According to r²SCAN, BaPr2ZnO5(101) (space group I4/mcm) (top layer a half-occupied layer of O, then Pr) has an O surface-atom displacement along the outward normal, referenced to the slab center of -0.26 Å.
At the r²SCAN level, H migration by the interstitial mechanism in CdTe (zinc-blende, charge -1) (remark: this method missed its lab check) shows a 3D migration barrier of 0.80 eV.
According to DD-RSH-CAM, Ge_i in CaGeO3 wollastonite (remark: further charges may be stable) has an E(4+/2+) - E_VBM of 3.15 eV, an E_CBM - E(4+/2+) of 4.77 eV, an E(2+/0) - E_VBM of 5.61 eV and an E_CBM - E(2+/0) of 2.31 eV.
According to r²SCAN, a random solid solution of CuRh0.5Ga0.5O2 (space group R-3m) has a mean atomic volume of 11 A^3/atom.
At the r2SCAN+rVV10 on a learned potential's paths level, germanium vacancy (V_Ge) diffusion in ordered GeSe0.25S0.75 (space group P-1) (ion charge: 2, path: the easiest) shows an activation energy for migration of 0.77 eV.
At the r2SCAN with HSE06 band edges level, Al_Y in Y3AlO6 (space group Cmc21) (site 8b at 0.19 0.39 0.04, in the growth that favours it most) (remark: further charges may be stable) shows a defect formation enthalpy with the Fermi energy at midgap of 1.61 eV.
According to r2SCAN+rVV10, Nb2IrS6 (space group C2/m) has an enthalpy of formation of -0.9 eV atom⁻¹.
At the r²SCAN level, the (110) surface of Np(P2S6)2 (space group I41/a) (ending in S over 2 S, S, P, P and S) shows a S surface-atom displacement along the outward normal, referenced to the slab center of -1.55 Å.